DFT results

Formula, System, Theory, Remark, N–N distance at the transition state (breaking bond) [angstrom], "Imaginary frequency of the transition state (magnitude, rigid slab) [1/cm]", net atomic Bader charges summed over the adsorbate in the transition state [e], Zero-point energy contribution to the forward activation barrier [eV]
adsorbed (CH3)2NNH2 splitting into adsorbed N(CH3)2 and NH2 on Mo(110) predosed with 1.7 PhEt per nm², "1.75 nm² cell, PhEt: ethylbenzene", rev-vdW-DF2, the search may have missed a lower arrangement of the layer, 1.80, 560, -0.24, -0.10
elementary step (CH3)2NNH2* → N(CH3)2* + NH2* over Rh(111) in the presence of 7.9 preadsorbed NH species per nm², 1.01 nm² cell, rev-vdW-DF2, "the layer rearranges into a higher form than its reference, and a lower one may exist", 1.93, 291, -0.10, -0.06